{"compound": "Zn₄S₃O", "space_group": "#215", "method": "PET-OMAD-S+D3(BJ) (machine-learned potential)", "elastic-constant Debye temperature TD [K]": 350.7}